First-principles data

## Sr₂Au₃Ga₄Ge (P-4m2, #115)
r2SCAN results
Bader volume averaged over Sr sites: 19.0 Å3
Bader volume averaged over Au sites: 27.7 Å3
Bader volume averaged over Ga sites: 17.4 Å3
Bader volume averaged over Ge sites: 22.8 Å3

## Tl₃La₂ScSe₆ (C2/m, #12)
r²SCAN+rVV10 results
Bader volume averaged over Tl sites: 31.3 Å3
Bader volume averaged over La sites: 22.0 Å3
Bader volume averaged over Sc sites: 11.3 Å3
Bader volume averaged over Se sites: 34.4 Å3